First-principles data

At the LAK on r2SCAN geometries level, a Zn atom (bonded to 4 O at 1.89 to 2.11 Å) in low-density a-InGaZnO$_4$ (ρ = 4.75 g/cm³) (quenched structure 4, no defects) (remark: such values missed their lab check; a learned potential made the glass) shows a quadrupole coupling C_Q of ⁶⁷Zn of -31.1 MHz.